polar orthorhombic (Pca21) HfO2 with La on 6.25% of the cation sites and Ta on 6.25% of the cation sites, stress-free, one quasi-random Hf28La2Ta2O64 cell, uniform polarization reversal with the polar and spacer layers swapping roles
functional: GGA-PBEsol
remark: not checked against measurements
energy of the reversed state relative to the start, with the dopants left in place: -3.0 meV per formula unit
spontaneous polarization (half the charge switched along c): 52.5 μC/cm²